Within r²SCAN+rVV10, SnLu3C [Pm-3m] is found to have a total magnetic moment per atom of 0.00 μ_B/atom.